First-principles data

Compound & Symmetry & Case & Method & Remark & Result \\
\hline
CaPb₂BrCl₅ & Cm & - & r2SCAN+rVV10 & - & mean nearest-neighbour (NN) separation for bromine 2.931 Å; mean nearest-neighbour (NN) separation for chlorine 2.771 Å \\
Al₇P₅As₂ & R3m & - & PBEsol & - & ΔEf -0.53 eV/atom \\
TiSiSb & P4/nmm & - & PBEsol & - & average DOS within approximately ±0.2 eV of the Fermi level 0.448 states/eV per atom; isotropic shear modulus μ (Hill approximation) 99.17 GPa; VRH Young's modulus 233.7 GPa; elastic stiffness c11 224.1 GPa; elastic stiffness c12 81.08 GPa; elastic stiffness c13 62.22 GPa \\
Y₃InN & Pm-3m & - & LDA & - & average DOS within approximately ±0.4 eV of the Fermi level 0.368 states/eV per atom \\
Zr₃NbN₄ & Pm-3m & - & PBEsol & - & V/N 11.5 Å³ per atom \\
calcium ferrite-type strontium indate & - & biaxially strained by +0.8% in the (001) plane & PBEsol & without LO-TO splitting & highest Γ-point phonon frequency 587 cm⁻¹ \\
MgBe₂HgTe₄ & P-42m & - & PBEsol & - & V/N 27.4 Å³ per atom \\
In2AlGa3P6 & P1 & - & PBE0 & - & theoretical Eg (direct) 2.981 eV \\
indium oxyfluoride (InOF) & P2₁/c & lattice parameters set to ScOF values & r2SCAN & - & mean nearest-neighbour distance 2.096 Å; mean bond length between the In site and its 7 nearest neighbours 2.152 Å \\
Cd₂MgS₃ & P6₃mc & - & PBEsol & - & lowest optical-branch frequency at the BZ center (negative for an imaginary mode) 26.68 cm⁻¹; lattice thermal conductivity (κxx + κyy + κzz)/3 at 300 K 9.801 W/m·K; κL perpendicular to c at 300 K 11.21 W/m·K; lattice contribution to the c-axis thermal conductivity at 300 K 6.974 W/m·K; κl,avg (300 K, no isotope scattering) 10.14 W/m·K \\
Na₂GaAlO₄ & I-4 & - & r2SCAN & - & ΔEf -2.47 eV/atom \\
NbRu₃ & P6₃/mmc & - & PBEsol & without LO-TO splitting & highest Γ-point phonon frequency 226 cm⁻¹ \\